DFT results

Au replacing Si (Au_Si) in 4H-SiC (P63mc, hexagonal) (4H polytype, charge 0, spin 3/2, on the hexagonal site of Si, about C3v symmetry, nucleus: C with 3 Si at 1.85 to 1.86 Å and 1 Au at 2.12 Å, 2.12 Å from the atom with the most spin, mean of 3 alike) was studied in DD-PBE0 on HSE06 geometries, where its ¹³C isotropic hyperfine parameter a_iso equals 10.2 MHz, its dipolar part of the ¹³C hyperfine interaction, (A∥ − A_iso)/2 equals 10.4 MHz and its N↑ − N↓ in the atom's Voronoi cell equals 0.386 electrons.
Within r²SCAN on HSE06 geometries, Al on C's site next to a vacancy of C in C (Fd-3m) (charge -1, spin 1, about D3d symmetry, nucleus: C with 3 C at 1.51 to 1.52 Å and 1 Al at 2.02 Å, with the most spin, mean of 6 alike) (remark: in a test radical the isotropic part was over 25% off the all-electron value) is found to have a ¹³C isotropic hyperfine parameter a_iso of 46.3 MHz and a dipolar part of the ¹³C hyperfine interaction, (A∥ − A_iso)/2 of 13.2 MHz.